Formula & Symmetry & Case & Method & Remark & Result \\
\hline
bare Au(111) substrate & - & ordered monolayer of the phosphonic acid C2H7O3P (R-PO(OH)2 → RPO3H* + ½ H2, R = ethyl), 4.58 × 10¹⁴ molecules/cm², 1 per cell & rev-vdW-DF2 & not checked against measurements; without the herringbone reconstruction & reaction energy per molecule (from the uncoated surface and the gas, negative if favourable) -0.53 eV; reaction energy per area (from the uncoated surface and the gas, negative if favourable) -2.4 eV/nm²; work function of the uncoated surface 5.44 eV \\
the reaction Al(MeCp)I2* → AlI2* + (MeCp)* on Al-terminated D023-ZrAl3(110) & - & - & rev-vdW-DF2 & - & Al-C distance in the transition state (breaking bond) 2.49 Å; magnitude of the transition state's imaginary frequency (rigid slab) 30 cm-1; net Bader charge on the adsorbate in the transition state -1.39 e; zero-point correction to the forward barrier -0.03 eV \\
the aqueous equilibrium [Ru(H2O)6]²⁺ + C10H12N2O8⁴⁻ ⇌ [Ru(C10H12N2O8)(H2O)]²⁻ + 5 H2O & - & ligand, in any protonation state: ethylenediaminetetraacetate & ωB97M-V/SMD//B3LYP-D4 with no outer waters & this method missed its lab check; the method's mean absolute error on like measurements is 9.3 log units & log10 of the binding constant at 25 °C 53.6; standard Gibbs energy of reaction at 25 °C -305.8 kJ/mol \\
GaP & F-43m & interstitial Cu at the Ga core of the 30° Shockley partial, Burgers vector 1/6⟨112⟩, line along ⟨110⟩, glide plane (111), core structure: glide set, with its core atoms paired along the line, one defect per 15.4 Å of line & r2SCAN meta-GGA & - & distance from Cu to its nearest atom (in the bulk, charge +1) 2.39 Å; Löwdin charge of Cu (in the bulk, charge +1) 0.88 e \\
OH-terminated m-HfO2(-111) (terminal OH: 2.3 nm⁻², bridging OH: 2.3 nm⁻²) & - & P atom (bonded to 3 Cl) of intact adsorbed PCl3, areal coverage of 0.76 per square nanometer & r2SCAN on r2SCAN+rVV10 geometries & at best metastable, as a reacted form is lower; less sure, as electrons probably drifted into a level that the hole pulls down & Bader charge of P (with the core hole, counting its charge) 0.96 e; adsorbate's gain of Bader electrons with the core hole (which overstates the charge transfer) 0.29 \\
a-In-Ga-O (cation ratio In:Ga = 1:2) & - & Ga atom (bonded to 4 O at 1.83 to 1.88 Å), sample 8, generated by quenching, no defect introduced & HSE06 on r2SCAN geometries & such values missed their lab check; a learned potential made the glass & quadrupole coupling C_Q of ⁷¹Ga -12.8 MHz \\
MgO & Fm-3m & C on O's site, net spin 1 μB at charge -1 and 0 μB at charge -2 & HSE06 hybrid DFT & - & mass-weighted displacement ΔQ between the charge states (-1/-2) 1.21 amu^½ Å; largest displacement of an atom between the charge states (-1/-2) 0.07 Å \\
2H-AlN & - & B_Al–Y_Al complex, charge 0, Cs symmetry, local vibrational mode: the 3rd highest of 3, mostly of atoms other than the defect's B, in a phonon gap & r2SCAN meta-GGA & its lab check passed, but had no case like this & harmonic wavenumber 607 cm-1 \\
amorphous In-Ga-Zn oxide (In:Ga:Zn = 1:1:2) & - & In atom (bonded to 6 O; 2.65 Å from the defect) at interstitial H (charge +1; as a hydroxyl; nearest metals Zn at 2.4 Å, In at 2.6 Å, In at 2.7 Å, Zn at 2.9 Å and Zn at 3.0 Å) & r2SCAN meta-GGA & not checked against measurements; a learned potential made the glass; without the cell's charged background, about 0.2 eV higher per unit of positive charge; with the core hole its sign may differ & initial-state In 1s binding-energy shift (relative to its element's mean in the defect-free film) 0.48 eV; initial-state In 1s binding-energy shift (relative to the same atom without the defect) 0.38 eV \\
Pt2Al3 & P-3m1, No. 164 & substrate-free layer, 0.42 nm thick, parallel to the (01-12) plane, thickness of 6 atomic planes & RPBE on rescaled r2SCAN geometries & this method missed its lab check on elements' work functions & work function 4.47 eV \\
initially bare TiN(100), then modified (added H: 11.2 per nm²) & - & recoil ejection of TiH from the surface, kick along the outward normal to the group TiH as a whole, which has 4 Ti-N and 1 Ti-H bonds to the surface and whose Ti lies 2.67 Å below the highest atom, 0.71 nm² cell at 0 K, one trajectory after a recoil of 8.857 eV & r2SCAN molecular dynamics & - & gain in potential energy (at 8.8 fs) 0.94 eV; gain in potential energy (at 19.24 fs) 2.57 eV; gain in potential energy (at 29.63 fs) 4.02 eV; gain in potential energy (at 43.13 fs) 5.52 eV; gain in potential energy (at 59.63 fs) 6.14 eV; gain in potential energy (at 80.63 fs) 7.00 eV \\
amorphous In-Ga-Zn oxide (In:Ga:Zn = 1:4:1) & - & O atom (bonded to 2 Ga and 2 Zn; 3.37 Å from the defect) at interstitial H (charge +1; as a hydroxyl; nearest metals Ga at 2.4 Å, Ga at 2.4 Å, Ga at 2.7 Å, In at 3.1 Å and Ga at 3.1 Å) & LAK on r2SCAN geometries & such values missed their lab check; a learned potential made the glass & quadrupole coupling C_Q of ¹⁷O 4.68 MHz \\
chlorinated α-Al2O3(0001) (terminal Cl: 5.1 nm⁻², bridging OH: 5.1 nm⁻²) & - & etch step *AlCl + HF(g) → *AlCl-F + H (on 1 O) (HF splitting its H-F bond), lateral cell size: 1.37 nm² & transition-state theory on RPBE//r2SCAN+rVV10 & not checked against measurements; the saddle may be that of another motion & log10 of the rate of crossing the barrier in s⁻¹ (from the gas at 1 Torr, per free site, 25 °C) -5.1; log10 of the rate of crossing the barrier in s⁻¹ (from the gas at 1 Torr, per free site, 250 °C) -1.9; log10 of the rate of crossing the barrier in s⁻¹ (from the gas at 1 Torr, per free site, 600 °C) -0.2 \\
clean (111) surface of rhodium & - & etch step CCl4(g) → CCl3 (on 2 Rh) + Cl (on 3 Rh), where the CCl3 is held only through its Cl, with no bond from its C to the surface (CCl4 breaking its C-Cl bond), in-plane supercell area: 0.99 nm2 & RPBE//r2SCAN+rVV10 & not checked against measurements; its electronic state is in doubt; r2SCAN+rVV10's magnetism here may be an artefact & adsorption energy before reaction (negative if bound) 0.51 eV \\
MgAl2O4 spinel & - & Bi_Mg center, each chemical potential set to the energy per atom of the pure element & r2SCAN with HSE06 band edges & not checked against measurements & formation energy with Fermi level in mid gap 6.64 eV; most stable charge with Fermi level in mid gap 1 e \\
gaseous MeOCH2CH2OMe & - & name: 1,2-dimethoxyethane & binary-encounter-Bethe (BEB) theory on G0W0 levels//ωB97X-D3(BJ) & not checked against measurements & total electron-impact ionization cross section at 100 eV 14.8 Å²; total electron-impact ionization cross section at 200 eV 12.1 Å²; total electron-impact ionization cross section at 500 eV 7.25 Å²; total electron-impact ionization cross section at 1000 eV 4.43 Å² \\
hydroxyl-covered anatase TiO2(001) with a terminal OH density of 4.7 × 10¹⁴ cm⁻² & - & C atom (in C6H16N2Ti; bonded to 2 H, N and C; one of 2 alike) of the adsorbed product of the step O-H* + O-Ti(NEtMe)3* → (O)2Ti(NEtMe)2* + HNEtMe (earlier: Ti(NEtMe)4 binds at O-H and loses NEtMe as HNEtMe), areal coverage of 0.78 per square nanometer & HSE06 ΔSCF on r2SCAN+rVV10 geometries & not checked against measurements; the real surface's full reconstruction is left out; the product may have lower forms & core-level C 1s binding-energy shift (relative to C bonded to 2 H, N and C in gaseous Ti(NEtMe)4) 0.23 eV \\
AlSb(110) surface without adsorbates & - & reaction GaCH3(g) → GaCH3* (adsorption of a growth species), 1.61 nm² simulation cell & r2SCAN+rVV10 & not checked against measurements & adsorption energy (negative if bound) -1.85 eV \\
F-terminated Si(111) with one F per top-layer Si atom & - & etch step (*Si)2SiF2 + Br(g) → (*Si)SiBrF2 + *Si• (Br• breaking the Si-Si back bond; once the site has reacted with 1 F2), in-plane supercell area: 1.15 nm2 & rev-vdW-DF2//r2SCAN+rVV10 & not checked against measurements; an adsorbed atom starts beneath the surface; without the halogen atom's spin-orbit coupling & adsorption energy before reaction (negative if bound) -0.19 eV \\
monoclinic ZrO2 & P21/c, No. 14 & Cl_O–Sr_Zr complex, energetically preferred configuration in each charge state & HSE06 hybrid DFT & the supercell may bias an open shell's anisotropy; unreliable, as a carrier is only weakly bound; not checked against measurements & change in formation energy at a hydrostatic volume change of -1.5% (charge -2, Fermi level at the valence band top) 341 meV; change in formation energy at a hydrostatic volume change of +1.5% (charge -2, Fermi level at the valence band top) -347 meV; change in formation energy at -2% biaxial strain in the (001) plane (charge -2, Fermi level at the valence band top) 1237 meV; change in formation energy at +2% biaxial strain in the (001) plane (charge -2, Fermi level at the valence band top) -1027 meV; change in formation energy at -1% strain under uniaxial stress along [100] (charge -2, Fermi level at the valence band top) 152 meV; change in formation energy at +1% strain under uniaxial stress along [100] (charge -2, Fermi level at the valence band top) -163 meV \\
a-In-Zn-O (cation ratio In:Zn = 1:5) & - & Zn atom (bonded to 4 O; 3.86 Å from the defect) at an O vacancy with one H 4.0 Å away (charge -1; as H on metal; the missing O was bonded to 4 Zn; the metals nearest to the vacant site are In at 1.9 Å, Zn at 2.0 Å, Zn at 2.0 Å, Zn at 2.0 Å and In at 3.2 Å) & r2SCAN meta-GGA & not checked against measurements; a learned potential made the glass; it may ionize in a larger cell; metals trap two of the electrons, and in HSE06 such forms are almost never as stable as charge +1; without the cell's charged background, about 0.2 eV higher per unit of positive charge; with the core hole its sign may differ & initial-state Zn 1s binding-energy shift (relative to its element's mean in the defect-free film) -0.07 eV; initial-state Zn 1s binding-energy shift (relative to the same atom without the defect) 0.23 eV \\
zincite (ZnO) & - & Ag_Zn–Al_Zn complex, charge +1, spin 1/2, about C1 symmetry, nucleus: O with 3 Zn at 1.94 to 1.99 Å and 1 Ag at 2.13 Å, 2.13 Å from the atom with the most spin & DD-PBE0 on HSE06 geometries & - & isotropic ¹⁷O hyperfine coupling a -12.8 MHz; axial ¹⁷O hyperfine coupling b (A∥ = a + 2b) -16.9 MHz; quadrupole coupling eQVzz/h of ¹⁷O -1.36 MHz; net spin on the atom (in its Voronoi cell) 0.098 electrons \\
amorphous In-Ga oxide (In:Ga = 1:5) & - & O atom (bonded to 1 In and 2 Ga at 1.85 to 2.16 Å), defect-free, quenched sample 6 & HSE06 on r2SCAN geometries & such values missed their lab check; a learned potential made the glass & quadrupole coupling C_Q of ¹⁷O 5.75 MHz \\
breaking of the In-O bond in a cluster model of In2O3, InCl2(H2O)-OIn(OH)2(H2O), on reaction with H3PO4 in the aqueous phase & - & 3 additional explicit waters, etchant concentration 1 mol/L, via initial coordination of the entering group to the metal & r2SCAN-D4/SMD//B3LYP-D4 & this method missed its lab check; the metal has fewer neighbors than in many solids, so may react far more easily than its film; the metal may hold too few waters; ωB97M-V's barriers on metals are below measured ones; forms with a further bridge, which can be much lower, were left out & Gibbs energy barrier at 25 °C (largest rise from the reactants or any minimum reached first) 31.5 kJ/mol; log10 of the Eyring rate per bond in s⁻¹ (25 °C, 1 mol/L of etchant) 7.3 \\